First-principles data

Crystal; Space group; Functional; Remark; ΔEf [eV/atom]
Ga5PBi2Sb2; R3m, #160; MS-B86bl; doubtful: it includes the strain energy of another functional's geometry; -0.05
intermetallic MoNiGa; I4mm, #107; DFT-PBEsol; -; -0.18
intermetallic Mg2Y2AgAu3; I4mm, #107; DFT-HSE06; -; -0.63
antiperovskite InSc3N; -; PET-OMat-S (machine-learned potential); -; -1.15
ordered Sn0.1Ge0.9; Cm, #8; OFR2; doubtful: it includes the strain energy of another functional's geometry; 0.02
BaSr5Ga6; Cm; PET-OMAD-S (machine-learned potential); -; -0.41
ScGeSbSe4; R3m, #160; optB86b-vdW; doubtful: it includes the strain energy of another functional's geometry; -0.76
tantalum tungsten zirconium selenide (Ta2WZrSe8); P3m1, #156; DFT (LDA); doubtful: it includes the strain energy of another functional's geometry; -0.81
scandium silver sulfide (ScAgS2); P-42_1m, #113; DFT-PBEsol; -; -1.24
BiCsSTe; R3m, #160; PET-OMat-S+D3(BJ) (machine-learned potential); -; -0.74
gallium aluminum antimonide (Ga4Al3Sb7); R3m, #160; rev-vdW-DF2; doubtful: it includes the strain energy of another functional's geometry; -0.14
barium strontium molybdenum oxide (Ba2SrMoO6); Fm-3m, #225; WC; -; -2.66
lithium strontium rhodium fluoride (LiSrRhF6); P312, #149; DFT-HSE06; -; -2.91
chromium palladium gallium sulfide (Cr4PdGaS8); F-43m, #216; DFT-PBEsol; -; -0.68
lanthanum tungsten nitride (LaWN2); P4/mmm, #123; vdW-DF-C09; -; -1.50
KLaTi2O6; C2/m; MACE-MPA-0 (machine-learned potential); -; -3.17